DFT-r2SCAN predicts that monoclinic Y<sub>3</sub>FeGe<sub>3</sub>(20-1) in C2/m, monoclinic has a surface energy of 1.0 J m⁻².
Experimentally, Mn2SiS4 (phase not stated) has a density of 3.11 g/cm³ (orthorhombic). DFT-r2SCAN predicts that olivine-type Mn2SiS4 in Pnma has a crystal density of 3.21 g/cm³, an energy above the convex hull of competing phases of -6 meV atom⁻¹ and an E<sub>coh</sub> of 4.24 eV atom⁻¹.
DFT-r2SCAN gives tetragonal HfCo<sub>2</sub>B<sub>2</sub>(103) in I4/mmm, tetragonal (no spin) a workfunction of 4.4 eV.
r2SCAN+D3 gives rhombohedral As<sub>2</sub>Te<sub>2</sub>S in R-3m, rhombohedral an energy cost of exfoliation per unit area (ΔE<sub>exf</sub>) of 22.0 meV/Å².
r2SCAN+rVV10 gives rhombohedral Zn<sub>3</sub>Al<sub>2</sub>S<sub>6</sub> in R3, rhombohedral a crystal density of 3.28 g/cm³, an energy above the convex hull of competing phases of 38 meV atom⁻¹ and an E<sub>coh</sub> of 3.91 eV atom⁻¹.
DFT-r2SCAN gives tetragonal PrAsO<sub>4</sub> in I4<sub>1</sub>/a, tetragonal a crystal density of 5.97 g/cm³ and an energy above the convex hull of competing phases of -231 meV atom⁻¹.
DFT-r2SCAN gives tetragonal CdGaBO<sub>4</sub>(102) in I-4, tetragonal a surface energy of 1.3 J m⁻².
DFT-HSE06 predicts that orthorhombic LaYO3 in Pnma has an electronic dielectric constant of 4.00, a lowest optical phonon frequency at Γ of 61 1/cm and a highest zone-centre phonon wavenumber with the longitudinal-optical (LO) correction of 621 1/cm.
G0W0 from r2SCAN predicts that Ba3Sr4O7 in R-3m has a calculated E<sub>g</sub> (G0W0) of 4.69 eV.
r2SCAN0 predicts that LaZn8Ti7F48 in R-3 (remark: the magnetic order is undecided) has a max. atomic moment of 0.11 μ_B and a μ_0M_s of 0.01 T.
DFT-HSE06 gives orthorhombic RbInH<sub>2</sub> in Cmcm, orthorhombic a calculated direct band gap of 1.57 eV.
DD-RSH-CAM with spin-orbit coupling gives Ba2Sb2O7 in Imma a calculated VBM–CBM gap of 4.4 eV.
DFT-r2SCAN predicts that Sr24GaIr7O48 in P-1 has a cell volume per atom of 14 Å3/atom.
DFT-r2SCAN gives thortveitite-type Cd<sub>2</sub>V<sub>2</sub>O<sub>7</sub> a crystal density of 4.71 g/cm³, an energy above the convex hull of competing phases of -41 meV atom⁻¹ and an E<sub>coh</sub> of 5.02 eV atom⁻¹.
DFT-r2SCAN predicts that tetragonal Mn<sub>3</sub>Al<sub>4</sub> in I4/mmm, tetragonal (no spin) has a crystal density of 5.21 g/cm³, an E<sub>coh</sub> of 3.47 eV atom⁻¹ and a density of states at the Fermi energy of 1.014 per eV per atom.
DFT-HSE06 gives tetragonal Ba<sub>3</sub>Er<sub>2</sub>O<sub>5</sub>Te in P4/mmm, tetragonal (remark: 4f levels left out) a calculated direct band gap of 3.07 eV and a calculated band-gap energy (incl. SOC) of 2.81 eV.
DFT-r2SCAN predicts that monoclinic Pb<sub>3</sub>CdNb<sub>2</sub>O<sub>9</sub> in Cm, monoclinic has a cell volume per atom of 15 Å3/atom.
DFT-r2SCAN gives cubic Ba<sub>2</sub>ZnTeO<sub>6</sub> in Fm-3m, cubic a ΔH<sub>f</sub> of -2.2 eV atom⁻¹.
r2SCAN+rVV10 predicts that BiSbS3 in Pnma has a compression modulus of 34 GPa.
DFT-r2SCAN predicts that calcite-type CdCO<sub>3</sub> has a magnetic moment per atom of 0.0 μ_B/atom.
DFT-r2SCAN gives Sr4LaFe4CrO15 in Cm (remark: with most of the surface rearranged) a crystal elongation from the Wulff construction of 1.01, an equilibrium morphology flatness of 1.067, a percentage of total facet area from the dominant form in the equilibrium morphology of 18 %, a weighted surface energy γ̄ (Wulff shape) of 1.16 J m⁻², a formation energy of a 5-nanometer particle of -2.368 eV atom⁻¹ and an equilibrium crystal shape (ECS) sphericity Ψ of 0.95.
r2SCANh predicts that Ag4In3Al(SeO4)8 in C2/m has a calculated VBM–CBM gap of 2.7 eV.
RPBE predicts that the (110) surface of La4Ir6O19 in I23 has a DFT-RPBE adsorption energy E<sub>ads</sub> of H of -1.08 eV, a ΔE<sub>ads</sub>(CH<sub>3</sub>) at the RPBE level of 0.24 eV and a DFT-RPBE adsorption energy of atomic hydrogen minus that of CH<sub>3</sub> of -1.33 eV.
DFT-r2SCAN gives rhombohedral Sc<sub>6</sub>Mg<sub>3</sub>O in R-3m, rhombohedral a calculated VBM–CBM gap of 0.0 eV.
Experimentally, CaAl2O4 (P21/c) has a formation enthalpy of -2326.3 kJ/mol (298.15 K). DFT-HSE06 gives monoclinic CaAl<sub>2</sub>O<sub>4</sub> in P2<sub>1</sub>/m, monoclinic a ΔH<sub>f</sub> of -3.2 eV atom⁻¹.
DFT-r2SCAN predicts that tetragonal Y<sub>2</sub>MgGe<sub>2</sub>(201) in P4/mbm, tetragonal has a surface energy of 1.3 J m⁻².
r2SCAN+rVV10 predicts that tetragonal La<sub>5</sub>BiTe<sub>4</sub> in I4/mmm, tetragonal has a shear modulus of 27 GPa and a Young's modulus E of 71 GPa.
DFT-r2SCAN gives Fe<sub>i</sub> in cubic Mo<sub>3</sub>Zn<sub>2</sub>N in P4<sub>1</sub>32, cubic a binding energy of a single interstitial Fe atom of -4.10 eV, an excess volume of the cell with one added Fe atom over the pristine cell of 15.8 Å³ and a Δμ<sub>tot</sub> of the cell upon incorporation of a single Fe atom of 2.19 μ_B.
DFT-r2SCAN predicts that a neutral La vacancy in La2Pt4In3 in Cmce has a change in total supercell magnetisation on introducing a vacancy of 0.00 μ_B.
r2SCAN+U predicts that Bi3W2SbO12 in P1 has an equilibrium morphology flatness of 1.013 and a percentage of total facet area from the dominant form in the equilibrium morphology of 22 %.
r2SCAN+rVV10 predicts that tetragonal ScZr<sub>4</sub>Te<sub>4</sub>(110) in I4/m, tetragonal has a workfunction of 3.6 eV.
DD-RSH-CAM with spin-orbit coupling predicts that monoclinic HgCd<sub>4</sub>Ga<sub>2</sub>Se<sub>8</sub> in P2, monoclinic has a calculated difference between the lowest direct and fundamental band gaps (E<sub>dir</sub> − E<sub>g</sub>) in DD-RSH-CAM of 0.00 eV.